{"formula": "Ni3Al", "sg": "Pm-3m, No. 221", "case": "I interstitial, I pushes one Al aside and takes its lattice position, I2 atmosphere at 1 bar, barring compound formation", "xc": "DFT-r2SCAN", "remark": "not checked against measurements; run without spin, though r2SCAN would give the crystal moments; the lowest interstitial has a host atom off its site, which may take a high barrier to reach; in the undisturbed crystal it would dissolve less, bind to vacancies much more strongly and perhaps move faster; the small cell strains the interstitial, raising its energy", "log10 of the iodine solubility (atoms per host atom) at 100 °C": -91.9, "log10 of the iodine solubility (atoms per host atom) at 400 °C": -52.5, "log10 of the iodine solubility (atoms per host atom) at 800 °C": -34.2}